Crystal & Symmetry & Method & Remark & Formation enthalpy [eV per atom] & measured \\
\hline
monoclinic IrNiO$_{4}$ & P2/c & LDA & doubtful: it includes the strain energy of another functional's geometry & -1.1 & - \\
cubic IrPdCuGa & F$\bar{4}$3m & PBEsol & - & -0.3 & - \\
cubic lithium sulfide & - & SevenNet-0 (machine-learned potential) & - & -1.3 & formation enthalpy = -441 kJ/mol (298 K) \\
LaPt3Al2 & Cmcm & rev-vdW-DF2 & doubtful: it includes the strain energy of another functional's geometry & -1.1 & - \\
monoclinic BaScAuS$_{3}$ & P2$_{1}$/m & r2SCAN & - & -1.7 & - \\
hexagonal LaInAl & P$\bar{6}$m2 & PET-OMat-S (machine-learned potential) & - & -0.5 & - \\
monoclinic MoWPt$_{4}$Ni$_{3}$ & Cm & PBEsol & - & -0.3 & - \\
monoclinic Sr$_{3}$Zn$_{2}$Sn$_{4}$ & C2/m & PBEsol & - & -0.5 & - \\
monoclinic Na$_{2}$TaNbSe$_{3}$Te & Cm & SevenNet-l3i5 (machine-learned potential) & - & -0.9 & - \\
Y4Hf2As5P & Cm & PBEsol & - & -1.4 & - \\
hexagonal ScURe$_{4}$ & P6$_{3}$mc & LDA & doubtful: it includes the strain energy of another functional's geometry & 0.0 & - \\
monoclinic ordered ZrTe$_{0.75}$Se$_{0.25}$ & Pm & SevenNet-0 (machine-learned potential) & - & -0.9 & - \\
tetragonal IrRh$_{4}$ & I4/m & LDA & doubtful: it includes the strain energy of another functional's geometry & 0.0 & - \\
MgYCuP2 & P3m1 & WC & doubtful: it includes the strain energy of another functional's geometry & -0.9 & - \\
hexagonal Zr$_{2}$V$_{3}$Ir & P6$_{3}$/mmc & PBEsol & - & -0.4 & - \\
tetragonal HfCu$_{2}$Si$_{2}$ & I4/mmm & rev-vdW-DF2 & doubtful: it includes the strain energy of another functional's geometry & -0.4 & - \\